| formula | system | functional | remark | Hf 4f7/2 XPS peak shift in binding energy, referenced to Hf with 4 bonded I neighbours in HfI4 vapour [eV] |
|---|---|---|---|---|
| fluorinated monoclinic HfO2(-111) surface (18.3 F/nm²) | Hf atom (in HfI3; bonded to 3 I, and to 3 F of the surface) of reacted HfI4 (split into HfI3 (on F) and I (on Hf)), coverage 0.76 per nm² | PBEsol ΔSCF on r²SCAN+rVV10 geometries | not checked against measurements; the surface is metastable, as it has a lower form; other products may be lower; less sure for a transition metal in a compound | -0.27 |